Computed values

Compound; Symmetry; Functional; Remark; Energy of mixing ΔE_mix (reference states: SbSBr and BiSBr, both in space group Pnma) [meV/atom]
BiSb3S4Br4; Pm; PBE+D4; doubtful: it includes the strain energy of another functional's geometry; 0.88